Relaxed structures from a DFT study of interstitial Li at the threading edge (a-type) dislocation in AlN (P63mc)

They can include metastable forms and reference structures, such as a clean host or a free molecule. Learned potentials proposed many of the starting structures, and made any amorphous part.

The defect in the dipole's cell (Al340LiN340, charge -1), relaxed in r2SCAN:
681
Lattice="26.4386 0 -0.0002 1.6211 26.9622 -0.0001 0 0 9.9566" pbc="T T T"
Al 26.621 13.737 0.002
Al 25.123 16.359 0.015
Al 1.563 16.642 0.005
Al 4.5 16.848 0.001
Al 23.665 18.979 0.015
Al 26.413 19.286 0.021
Al 2.913 19.493 0.011
Al 5.931 19.618 0.001
Al 24.345 21.723 0.033
Al 27.517 22.076 0.029
Al 4.232 22.228 0.005
Al 25.54 24.534 0.001
Al 2.443 24.757 -0.001
N 8.99 9.053 1.823
N 22.223 16.204 1.823
N 19.356 16.501 1.845
N 18.05 19.376 1.817
N 20.03 21.957 1.802
N 22.178 0.131 1.903
N 18.908 0.179 1.894
N 25.483 0.242 1.905
N 2.373 0.423 1.903
N 15.572 0.379 1.891
N 5.689 0.597 1.901
N 12.258 0.572 1.893
N 8.974 0.669 1.898
N 20.564 2.809 1.895
N 23.795 2.816 1.899
N 0.63 2.925 1.901
N 17.318 2.895 1.895
N 3.949 3.099 1.902
N 14.009 3.081 1.895
N 7.308 3.305 1.903
N 10.656 3.299 1.9
N 19.007 5.511 1.892
N 22.183 5.47 1.893
N 25.368 5.51 1.897
N 2.156 5.636 1.903
N 15.801 5.633 1.896
N 5.453 5.854 1.91
N 12.515 5.856 1.905
N 8.986 6.244 1.934
N 20.662 8.182 1.883
N 23.724 8.175 1.887
N 17.621 8.281 1.881
N 26.777 8.262 1.89
N 3.34 8.448 1.887
N 14.635 8.464 1.878
N 6.217 8.738 1.861
N 11.763 8.745 1.856
N 22.199 10.877 1.875
N 25.185 10.926 1.882
N 19.22 10.955 1.871
N 1.694 11.104 1.887
N 16.283 11.142 1.873
N 4.597 11.355 1.88
N 13.381 11.373 1.869
N 7.492 11.607 1.862
N 10.486 11.612 1.858
N 20.73 13.612 1.858
N 23.686 13.58 1.871
N 17.822 13.826 1.864
N 26.605 13.76 1.888
N 3.071 14.007 1.888
N 14.908 14.039 1.866
N 5.996 14.221 1.878
N 11.982 14.233 1.867
N 8.989 14.297 1.871
N 25.104 16.394 1.895
N 1.55 16.665 1.895
N 16.434 16.715 1.855
N 4.489 16.864 1.889
N 13.489 16.886 1.866
N 7.481 16.969 1.881
N 10.495 16.976 1.874
N 23.601 18.987 1.857
N 21.007 19.18 1.857
N 26.388 19.308 1.909
N 2.902 19.501 1.899
N 15.072 19.536 1.858
N 5.926 19.622 1.891
N 12.041 19.64 1.873
N 8.983 19.67 1.883
N 24.128 21.766 1.92
N 27.445 22.045 1.932
N 16.859 22.129 1.864
N 4.214 22.212 1.906
N 7.389 22.309 1.894
N 10.547 22.329 1.885
N 13.699 22.267 1.875
N 22.153 24.386 1.9
N 25.531 24.506 1.918
N 2.437 24.721 1.908
N 18.736 24.652 1.88
N 15.439 24.832 1.882
N 5.721 24.884 1.901
N 8.964 24.971 1.895
N 12.191 24.954 1.888
Al 22.222 17.927 2.43
Al 19.461 18.332 2.398
Al 16.527 18.517 2.442
Al 18.448 21.156 2.363
Al 15.249 21.322 2.441
Al 20.362 23.644 2.405
Al 17.048 23.908 2.439
Al 22.176 1.941 2.476
Al 18.928 1.986 2.471
Al 25.45 2.04 2.48
Al 2.322 2.212 2.482
Al 15.628 2.168 2.47
Al 5.658 2.396 2.48
Al 12.302 2.373 2.473
Al 8.982 2.479 2.476
Al 20.585 4.607 2.477
Al 23.781 4.615 2.48
Al 0.567 4.716 2.483
Al 17.38 4.693 2.475
Al 3.842 4.884 2.486
Al 14.119 4.869 2.478
Al 7.205 5.093 2.503
Al 10.766 5.088 2.5
Al 19.109 7.309 2.479
Al 22.19 7.266 2.481
Al 25.278 7.306 2.485
Al 1.908 7.426 2.489
Al 16.058 7.428 2.48
Al 4.91 7.617 2.491
Al 13.069 7.621 2.483
Al 7.737 7.923 2.495
Al 10.247 7.927 2.493
Al 20.688 9.975 2.477
Al 23.704 9.966 2.482
Al 17.697 10.08 2.475
Al 26.709 10.056 2.488
Al 3.228 10.245 2.487
Al 14.754 10.267 2.474
Al 6.128 10.512 2.48
Al 11.855 10.521 2.474
Al 8.991 10.751 2.475
Al 19.223 12.745 2.467
Al 22.198 12.659 2.474
Al 25.187 12.708 2.486
Al 1.687 12.899 2.49
Al 16.302 12.946 2.466
Al 4.596 13.143 2.485
Al 13.39 13.164 2.47
Al 7.51 13.357 2.483
Al 10.473 13.363 2.478
Al 23.696 15.343 2.483
Al 20.718 15.385 2.456
Al 26.616 15.547 2.497
Al 17.835 15.635 2.45
Al 3.075 15.8 2.491
Al 14.917 15.837 2.461
Al 6.01 15.995 2.487
Al 11.974 16.008 2.472
Al 8.991 16.067 2.48
Al 25.062 18.167 2.518
Al 1.482 18.46 2.502
Al 4.444 18.649 2.492
Al 13.535 18.673 2.462
Al 7.466 18.75 2.483
Al 10.508 18.758 2.474
Al 22.661 20.507 2.462
Al 25.895 21.046 2.509
Al 2.663 21.273 2.495
Al 5.828 21.403 2.484
Al 12.11 21.426 2.464
Al 8.974 21.454 2.475
Al 23.874 23.569 2.472
Al 27.26 23.823 2.492
Al 4.117 23.994 2.484
Al 7.361 24.097 2.478
Al 10.574 24.118 2.47
Al 13.789 24.054 2.459
Al 22.152 26.22 2.465
Al 25.47 26.312 2.48
Al 18.818 26.427 2.455
Al 2.368 26.506 2.483
Al 15.501 26.623 2.462
Al 5.685 26.674 2.479
Al 8.965 26.768 2.474
Al 12.22 26.751 2.469
N 7.704 7.834 4.347
N 10.277 7.835 4.345
N 8.99 10.72 4.332
N 20.702 15.346 4.338
N 17.804 15.592 4.338
N 22.241 17.867 4.291
N 19.391 18.251 4.274
N 16.499 18.492 4.339
N 18.374 21.129 4.298
N 20.368 23.736 4.343
N 18.925 2.015 4.384
N 22.178 1.965 4.388
N 25.454 2.068 4.39
N 2.325 2.242 4.391
N 15.624 2.202 4.382
N 5.662 2.425 4.394
N 12.295 2.402 4.388
N 8.98 2.504 4.391
N 20.587 4.621 4.382
N 23.782 4.63 4.384
N 0.565 4.735 4.387
N 17.383 4.709 4.381
N 3.839 4.907 4.391
N 14.122 4.891 4.385
N 7.22 5.126 4.397
N 10.748 5.122 4.394
N 19.114 7.305 4.371
N 22.191 7.266 4.375
N 25.275 7.305 4.377
N 1.895 7.419 4.376
N 16.071 7.417 4.369
N 4.878 7.594 4.369
N 13.099 7.595 4.363
N 20.685 9.961 4.365
N 23.708 9.955 4.371
N 26.716 10.042 4.375
N 17.69 10.059 4.363
N 3.233 10.226 4.374
N 14.746 10.242 4.363
N 6.132 10.484 4.361
N 11.849 10.49 4.354
N 22.198 12.638 4.36
N 19.206 12.716 4.353
N 25.2 12.688 4.371
N 1.701 12.88 4.378
N 16.282 12.915 4.356
N 4.609 13.122 4.372
N 13.372 13.138 4.358
N 7.517 13.337 4.358
N 10.463 13.341 4.353
N 23.707 15.312 4.359
N 26.622 15.533 4.381
N 3.084 15.781 4.381
N 14.895 15.81 4.352
N 6.016 15.98 4.371
N 11.959 15.991 4.357
N 8.988 16.054 4.363
N 25.03 18.163 4.396
N 1.466 18.445 4.392
N 4.439 18.639 4.384
N 7.462 18.745 4.375
N 13.52 18.66 4.355
N 10.5 18.751 4.366
N 22.665 20.604 4.369
N 25.866 21.069 4.428
N 2.65 21.28 4.402
N 15.231 21.321 4.35
N 5.822 21.41 4.388
N 12.103 21.43 4.368
N 8.969 21.46 4.378
N 23.872 23.604 4.412
N 17.039 23.935 4.364
N 27.255 23.851 4.404
N 4.114 24.016 4.395
N 7.36 24.114 4.387
N 10.571 24.134 4.379
N 13.784 24.072 4.371
N 22.151 26.255 4.391
N 25.474 26.345 4.395
N 2.371 26.538 4.394
N 18.813 26.476 4.372
N 5.687 26.702 4.392
N 15.494 26.655 4.377
N 8.966 26.791 4.387
N 12.216 26.775 4.382
Al 5.44 5.863 4.945
Al 12.53 5.862 4.939
Al 8.988 6.299 4.863
Al 8.99 8.994 4.945
Al 17.805 13.803 4.949
Al 19.333 16.465 4.932
Al 16.426 16.695 4.943
Al 20.956 18.979 4.91
Al 18.062 19.349 4.929
Al 15.074 19.526 4.946
Al 16.849 22.133 4.926
Al 18.9 0.203 4.956
Al 22.174 0.152 4.963
Al 25.482 0.27 4.969
Al 15.572 0.404 4.956
Al 2.372 0.451 4.97
Al 5.69 0.619 4.965
Al 12.259 0.592 4.956
Al 8.976 0.686 4.96
Al 20.563 2.824 4.962
Al 23.795 2.835 4.965
Al 0.629 2.949 4.967
Al 17.316 2.915 4.958
Al 3.947 3.125 4.965
Al 14.011 3.103 4.957
Al 7.309 3.33 4.956
Al 10.658 3.323 4.953
Al 19.011 5.519 4.961
Al 22.183 5.479 4.964
Al 25.364 5.521 4.966
Al 2.145 5.648 4.963
Al 15.812 5.641 4.955
Al 20.662 8.179 4.965
Al 23.722 8.174 4.969
Al 17.624 8.273 4.963
Al 26.774 8.259 4.972
Al 3.333 8.436 4.972
Al 14.642 8.447 4.963
Al 6.221 8.704 4.961
Al 11.759 8.709 4.956
Al 19.212 10.942 4.962
Al 22.197 10.868 4.968
Al 25.19 10.917 4.975
Al 1.701 11.091 4.975
Al 16.274 11.122 4.959
Al 4.609 11.335 4.972
Al 13.37 11.35 4.96
Al 7.504 11.579 4.966
Al 10.476 11.584 4.962
Al 20.718 13.595 4.96
Al 23.687 13.567 4.976
Al 26.612 13.75 4.979
Al 3.084 13.988 4.977
Al 14.894 14.018 4.955
Al 6.009 14.202 4.973
Al 11.97 14.213 4.961
Al 8.99 14.282 4.966
Al 22.21 16.191 4.972
Al 25.088 16.389 4.983
Al 1.549 16.649 4.987
Al 4.492 16.849 4.981
Al 13.481 16.871 4.956
Al 7.482 16.959 4.972
Al 10.492 16.966 4.965
Al 23.496 19.007 5.017
Al 26.339 19.295 5.005
Al 2.879 19.489 4.991
Al 5.917 19.617 4.979
Al 12.041 19.635 4.959
Al 8.981 19.667 4.969
Al 24.058 21.779 5.015
Al 19.847 22.067 4.956
Al 27.416 22.057 4.98
Al 4.202 22.221 4.979
Al 7.385 22.317 4.971
Al 10.548 22.335 4.962
Al 13.702 22.271 4.95
Al 22.14 24.413 4.958
Al 25.518 24.533 4.975
Al 2.428 24.744 4.978
Al 18.73 24.688 4.953
Al 5.718 24.903 4.972
Al 15.441 24.85 4.95
Al 8.966 24.986 4.965
Al 12.194 24.968 4.957
N 20.836 18.947 6.688
N 19.797 22.04 6.736
N 6.217 8.738 6.839
N 11.762 8.745 6.835
N 8.989 9.053 6.801
N 16.279 11.134 6.85
N 13.379 11.371 6.847
N 7.492 11.607 6.84
N 10.485 11.611 6.836
N 20.728 13.61 6.838
N 17.809 13.805 6.839
N 14.904 14.035 6.845
N 11.979 14.232 6.845
N 8.988 14.297 6.849
N 22.215 16.234 6.834
N 19.307 16.442 6.818
N 16.42 16.707 6.834
N 13.481 16.885 6.843
N 18.005 19.375 6.815
N 15.046 19.54 6.835
N 16.784 22.147 6.823
N 22.176 0.13 6.88
N 18.904 0.18 6.875
N 25.486 0.248 6.883
N 2.374 0.425 6.88
N 15.568 0.385 6.869
N 5.689 0.598 6.879
N 12.255 0.576 6.871
N 8.973 0.67 6.876
N 20.564 2.809 6.873
N 23.795 2.816 6.878
N 0.631 2.926 6.88
N 17.317 2.896 6.873
N 3.949 3.1 6.88
N 14.008 3.083 6.874
N 7.308 3.306 6.881
N 10.655 3.301 6.878
N 19.007 5.511 6.871
N 22.183 5.47 6.872
N 25.368 5.51 6.876
N 2.156 5.637 6.881
N 15.801 5.633 6.875
N 5.453 5.855 6.888
N 12.514 5.856 6.883
N 8.986 6.244 6.912
N 20.662 8.182 6.862
N 23.724 8.175 6.865
N 17.621 8.28 6.86
N 26.777 8.264 6.868
N 3.34 8.449 6.865
N 14.633 8.462 6.856
N 22.199 10.878 6.854
N 25.184 10.929 6.861
N 19.219 10.953 6.85
N 1.692 11.106 6.864
N 4.597 11.356 6.858
N 23.682 13.588 6.852
N 26.602 13.765 6.864
N 3.07 14.007 6.866
N 5.995 14.221 6.857
N 25.095 16.406 6.858
N 1.547 16.666 6.875
N 4.486 16.864 6.867
N 7.479 16.969 6.859
N 10.491 16.976 6.852
N 23.554 19.065 6.908
N 26.382 19.312 6.884
N 2.9 19.501 6.875
N 5.924 19.622 6.868
N 12.03 19.642 6.851
N 8.979 19.67 6.86
N 27.47 22.057 6.878
N 4.22 22.214 6.877
N 7.388 22.31 6.87
N 10.54 22.33 6.862
N 13.676 22.272 6.85
N 22.143 24.374 6.884
N 25.541 24.523 6.893
N 2.441 24.725 6.885
N 18.716 24.676 6.857
N 15.426 24.842 6.857
N 5.721 24.885 6.878
N 8.963 24.973 6.872
N 12.186 24.957 6.866
N 24.2 21.809 6.953
Al 19.22 12.742 7.446
Al 16.294 12.934 7.445
Al 13.386 13.161 7.449
Al 20.708 15.386 7.436
Al 17.803 15.599 7.436
Al 14.904 15.832 7.441
Al 22.17 17.992 7.434
Al 19.362 18.237 7.41
Al 16.483 18.509 7.426
Al 13.518 18.672 7.442
Li 20.736 20.632 7.375
Al 18.277 21.17 7.413
Al 15.205 21.325 7.432
Al 12.097 21.427 7.444
Al 20.329 23.673 7.428
Al 17.026 23.921 7.424
Al 10.572 24.12 7.448
Al 13.781 24.058 7.438
Al 22.15 26.218 7.447
Al 15.496 26.629 7.443
Al 12.218 26.754 7.447
Al 22.175 1.941 7.455
Al 18.928 1.987 7.451
Al 25.451 2.043 7.459
Al 2.323 2.214 7.46
Al 15.626 2.172 7.451
Al 5.658 2.397 7.458
Al 12.301 2.375 7.451
Al 8.981 2.481 7.454
Al 20.585 4.607 7.456
Al 23.78 4.615 7.459
Al 0.567 4.718 7.462
Al 17.38 4.693 7.454
Al 3.843 4.885 7.464
Al 14.119 4.87 7.457
Al 7.205 5.094 7.482
Al 10.765 5.089 7.478
Al 19.109 7.308 7.457
Al 22.19 7.266 7.459
Al 25.277 7.306 7.464
Al 1.908 7.426 7.468
Al 16.058 7.427 7.459
Al 4.909 7.618 7.469
Al 13.068 7.62 7.462
Al 7.736 7.923 7.473
Al 10.246 7.926 7.471
Al 20.688 9.975 7.456
Al 23.704 9.967 7.461
Al 17.696 10.078 7.453
Al 26.708 10.058 7.466
Al 3.227 10.246 7.465
Al 14.751 10.263 7.452
Al 6.128 10.512 7.459
Al 11.853 10.52 7.452
Al 8.991 10.75 7.454
Al 22.198 12.661 7.454
Al 25.184 12.713 7.465
Al 1.684 12.901 7.466
Al 4.595 13.143 7.464
Al 7.509 13.357 7.461
Al 10.471 13.362 7.456
Al 23.692 15.357 7.462
Al 26.608 15.553 7.471
Al 3.073 15.8 7.47
Al 6.009 15.995 7.465
Al 11.968 16.007 7.451
Al 8.989 16.067 7.459
Al 25.046 18.175 7.486
Al 1.48 18.46 7.479
Al 4.444 18.649 7.469
Al 7.464 18.75 7.46
Al 10.501 18.757 7.452
Al 25.97 21.068 7.478
Al 2.677 21.278 7.464
Al 5.831 21.404 7.459
Al 8.971 21.455 7.453
Al 23.907 23.593 7.477
Al 27.27 23.827 7.464
Al 4.12 23.996 7.46
Al 7.361 24.098 7.455
Al 25.476 26.321 7.457
Al 18.81 26.439 7.45
Al 2.371 26.51 7.46
Al 5.685 26.675 7.457
Al 8.965 26.769 7.452
Al 23.098 20.604 8.011
N 21.452 20.792 9.099
N 19.115 7.305 9.35
N 16.072 7.417 9.347
N 4.879 7.593 9.347
N 13.1 7.594 9.341
N 7.705 7.834 9.325
N 10.277 7.835 9.323
N 20.687 9.964 9.344
N 23.707 9.956 9.349
N 17.692 10.062 9.342
N 14.747 10.242 9.342
N 6.133 10.483 9.339
N 11.85 10.49 9.333
N 8.991 10.72 9.31
N 22.2 12.644 9.338
N 19.213 12.725 9.332
N 25.199 12.69 9.349
N 16.284 12.915 9.336
N 13.373 13.137 9.336
N 7.519 13.336 9.336
N 10.464 13.341 9.331
N 23.714 15.329 9.336
N 20.716 15.37 9.313
N 17.81 15.59 9.326
N 14.897 15.809 9.331
N 6.022 15.978 9.35
N 11.961 15.99 9.336
N 8.991 16.053 9.342
N 22.262 17.977 9.305
N 19.419 18.25 9.304
N 16.497 18.487 9.316
N 13.522 18.661 9.336
N 10.503 18.751 9.345
N 18.362 21.146 9.312
N 15.232 21.325 9.339
N 12.104 21.431 9.348
N 20.377 23.731 9.335
N 17.035 23.935 9.341
N 18.927 2.008 9.363
N 22.18 1.963 9.367
N 25.454 2.069 9.369
N 2.326 2.245 9.369
N 15.626 2.196 9.362
N 5.663 2.426 9.372
N 12.296 2.402 9.366
N 8.981 2.504 9.369
N 20.587 4.619 9.36
N 23.782 4.629 9.362
N 0.565 4.736 9.365
N 17.383 4.707 9.36
N 3.839 4.907 9.369
N 14.123 4.889 9.364
N 7.221 5.127 9.375
N 10.748 5.122 9.373
N 22.191 7.266 9.353
N 25.274 7.305 9.355
N 1.895 7.419 9.355
N 26.716 10.042 9.353
N 3.235 10.223 9.352
N 1.707 12.871 9.354
N 4.613 13.119 9.35
N 26.645 15.509 9.357
N 3.096 15.775 9.359
N 25.147 18.099 9.354
N 1.52 18.435 9.367
N 4.462 18.637 9.361
N 7.471 18.744 9.353
N 26.081 21.073 9.396
N 2.709 21.285 9.378
N 5.84 21.411 9.366
N 8.975 21.46 9.356
N 23.919 23.569 9.401
N 27.283 23.858 9.384
N 4.126 24.021 9.373
N 7.364 24.116 9.365
N 10.573 24.134 9.357
N 13.783 24.073 9.35
N 22.164 26.245 9.368
N 25.48 26.344 9.375
N 2.377 26.546 9.372
N 18.815 26.458 9.361
N 5.69 26.705 9.37
N 15.493 26.654 9.357
N 8.967 26.793 9.365
N 12.216 26.776 9.361
Al 8.988 6.299 9.841
Al 22.177 0.149 9.942
Al 18.903 0.19 9.933
Al 25.485 0.271 9.948
Al 15.578 0.393 9.935
Al 2.376 0.456 9.949
Al 5.692 0.621 9.944
Al 12.26 0.591 9.935
Al 8.976 0.686 9.938
Al 20.563 2.821 9.941
Al 23.795 2.835 9.944
Al 0.63 2.95 9.945
Al 17.318 2.911 9.937
Al 3.948 3.126 9.943
Al 14.013 3.1 9.935
Al 7.31 3.331 9.935
Al 10.658 3.323 9.931
Al 19.012 5.518 9.939
Al 22.183 5.479 9.943
Al 25.363 5.522 9.944
Al 2.145 5.648 9.941
Al 15.813 5.641 9.933
Al 5.44 5.863 9.923
Al 12.531 5.861 9.918
Al 20.663 8.181 9.943
Al 23.722 8.174 9.947
Al 17.626 8.274 9.941
Al 14.642 8.447 9.941
Al 6.221 8.704 9.94
Al 11.76 8.709 9.935
Al 8.991 8.994 9.923
Al 19.215 10.947 9.94
Al 22.198 10.873 9.946
Al 16.275 11.122 9.938
Al 4.61 11.333 9.95
Al 13.371 11.35 9.939
Al 7.505 11.579 9.945
Al 10.477 11.583 9.941
Al 20.726 13.613 9.936
Al 17.808 13.804 9.932
Al 14.896 14.017 9.934
Al 11.971 14.213 9.94
Al 8.991 14.282 9.945
Al 22.223 16.247 9.921
Al 19.343 16.477 9.919
Al 16.429 16.696 9.923
Al 13.484 16.871 9.936
Al 10.495 16.966 9.943
Al 20.967 19.159 9.905
Al 18.064 19.362 9.894
Al 15.079 19.528 9.927
Al 12.045 19.636 9.939
Al 8.986 19.667 9.948
Al 20.153 21.892 9.889
Al 16.88 22.133 9.924
Al 10.552 22.336 9.942
Al 13.706 22.272 9.933
Al 22.145 24.388 9.93
Al 18.757 24.637 9.927
Al 15.447 24.846 9.929
Al 8.968 24.988 9.943
Al 12.195 24.968 9.936
Al 26.773 8.259 9.95
Al 3.334 8.435 9.951
Al 25.189 10.918 9.953
Al 1.704 11.086 9.954
Al 23.686 13.578 9.951
Al 3.087 13.984 9.955
Al 6.011 14.201 9.951
Al 7.486 16.959 9.951
Al 7.395 22.32 9.95
Al 5.725 24.908 9.951
